DFT results

r²SCAN predicts that Ti6CuZn (P4/mmm, no. 123) has an ωp of 2.27 eV, an rms band velocity at the Fermi level of 1.59 ×10⁵ m/s, a ρλ of 17.3 ×10⁻¹⁶ Ω m², a minimum unscreened plasma frequency of 2.04 eV, a plasma frequency along the direction where it is highest of 2.37 eV and a ρλ product along the best axis of 16.1 ×10⁻¹⁶ Ω m².

r²SCAN gives VCoPt14 (P4/mmm, no. 123) an ωp of 4.76 eV, an rms band velocity at the Fermi level of 3.25 ×10⁵ m/s, a ρλ of 8.07 ×10⁻¹⁶ Ω m², a minimum unscreened plasma frequency of 3.99 eV, a plasma frequency along the direction where it is highest of 5.10 eV and a ρλ product along the best axis of 7.30 ×10⁻¹⁶ Ω m².

r2SCAN+rVV10 gives La8Ir3PTe4 (R-3m, no. 166) an ωp of 2.26 eV, an rms band velocity at the Fermi level of 3.04 ×10⁵ m/s, a ρλ of 31.8 ×10⁻¹⁶ Ω m², a minimum unscreened plasma frequency of 2.03 eV, a plasma frequency along the direction where it is highest of 2.65 eV and a ρλ product along the best axis of 24.0 ×10⁻¹⁶ Ω m².

r²SCAN gives La3Mg5 (Im-3m, no. 229) an ωp of 2.66 eV, an rms band velocity at the Fermi level of 3.11 ×10⁵ m/s and a ρλ of 23.2 ×10⁻¹⁶ Ω m².